cubic In$_2$O$_3$, N dopant on an O site (N$_\text{O}$), charge state q = 0, spin S = 1/2 by DFT-r2SCAN -> nearest-neighbor N–In distance 2.14 Å, N–In stretching force constant for the nearest In atom 8.7 eV/Å², N–In distance to the 2nd nearest In atom 2.19 Å, radial N–In force constant k$_r$ (2nd closest neighbouring In atom) 6.6 eV/Å², separation between nitrogen and its 3rd closest neighbouring indium atom 2.20 Å, N–In bond-stretching force constant k (3rd closest In atom) 6.0 eV/Å²